Simulation summary

Compound & Symmetry & Case & expt. & Method & Result \\
\hline
AlSiP$_3$ & Pnma & - & - & DFT (LDA) & reflectance at 58.4 nm by TDDFT 10.6 %; reflectance at 30.4 nm by TDDFT 0.25 %; depth of absorption at 58.4 nm by TDDFT 40.8 nm; depth of absorption at 30.4 nm by TDDFT 260.2 nm \\
CsTlO$_2$ & P6$_3$/mmc & - & - & r2SCANh & formation energy -1.02 eV/atom \\
Ta$_3$WSe$_2$S$_6$ & Imm2 & - & - & DFT-r2SCAN & least plasma energy over polarisations 0.44 eV; ratio of the second-greatest to the greatest of the three principal plasma energies 0.88; share of sunlight that a flat surface absorbs 69 %; transmittance of daylight through a film 10 nm thick 62 %; plasmonic quality −ε1/ε2 at 633 nm 0.00; reflectance at 633 nm 25 % \\
sodium monophosphide (NaP) & P2$_1$2$_1$2$_1$ & - & - & r2SCAN+rVV10 & magnetic moment 0.00 μB/atom \\
lutetium scandium oxide (LuScO$_3$) & P6$_3$cm & - & LuScO3 (cubic sesquioxide, Ia-3): thermal conductivity 3.9 W/(m K) (single crystal, undoped) & Boltzmann equation in r2SCAN & share of the lattice thermal conductivity that is tunnelling between modes at 300 K by the Boltzmann equation in r2SCAN 7.40 %; ratio of the best direction's lattice thermal conductivity to the worst's at 300 K by the Boltzmann equation in r2SCAN 1.17; lattice thermal conductivity in its worst direction at 300 K by the Boltzmann equation in r2SCAN 8.13 W/(m K); mean width of the phonons, as a share of their frequency, at 300 K by the Boltzmann equation in r2SCAN 1.99 %; mean lattice thermal conductivity in r2SCAN at 300 K 9 W/(m K) \\
Cu$_2$Ga$_2$TeS$_3$ & C2 & - & - & DFT-r2SCAN & lattice thermal conductivity along a at 300 K by the Boltzmann equation in r2SCAN 8.53 W/(m K); lattice thermal conductivity along b at 300 K by the Boltzmann equation in r2SCAN 6.93 W/(m K); lattice thermal conductivity along c at 300 K by the Boltzmann equation in r2SCAN 8.18 W/(m K); free path beyond which half of the heat is carried at 300 K by the Boltzmann equation in r2SCAN 188.8 nm; mean lattice thermal conductivity with one isotope of each element at 300 K by the Boltzmann equation in r2SCAN 7.98 W/(m K); share of the heat-carrying phonons' scattering that is by four-phonon collisions at 300 K by the Boltzmann equation in r2SCAN 11.4 % \\
Be$_2$SnSiP$_4$ & I$\bar{4}$ & - & - & DFT-r2SCAN & lattice thermal conductivity in its best direction at 300 K by the Boltzmann equation in r2SCAN 46.24 W/(m K); rise in the lattice thermal conductivity in r2SCAN at 300 K with one isotope of each element 10.11 % \\
SrAu$_3$Al$_3$ & Pmmn & - & - & DFT-r2SCAN & volume 19.7 Å³/atom \\
YPdAg & Cmcm & - & - & G₀W₀@r2SCAN & lifetime of electrons at 2 eV by G0W0 5.3 fs; inelastic mean free path of electrons at 2 eV by G0W0 2.0 nm; inelastic mean free path of electrons at 5 eV by G0W0 0.6 nm; lifetime of holes at 2 eV by G0W0 7.3 fs; inelastic mean free path of holes at 2 eV by G0W0 3.1 nm \\
defect chalcopyrite ZnGa2S4 & I-4 & - & - & DFT-HSE06 & electronic permittivity 5.21; lowest optical vibration at Γ 109 cm⁻¹; highest vibration at Γ, with the longitudinal shift 401 cm⁻¹ \\
HfBi$_4$ & P4/mcc & - & - & r2SCAN+rVV10 & calculated band gap 0.00 eV \\
Ba$_4$Bi$_2$O & I4mm & temperature: 300 & - & DFT-HSE06 & lattice thermal conductivity in its best direction at 300 K by the Boltzmann equation in HSE06 1.46 W/(m K); mean lattice thermal conductivity with one isotope of each element at 300 K by the Boltzmann equation in HSE06 1.20 W/(m K); share of the heat-carrying phonons' scattering that is by four-phonon collisions at 300 K by the Boltzmann equation in HSE06 14.1 %; free path beyond which half of the heat is carried at 300 K by the Boltzmann equation in HSE06 13.4 nm; lattice thermal conductivity along a at 300 K by the Boltzmann equation in HSE06 1.46 W/(m K); lattice thermal conductivity along b at 300 K by the Boltzmann equation in HSE06 1.46 W/(m K) \\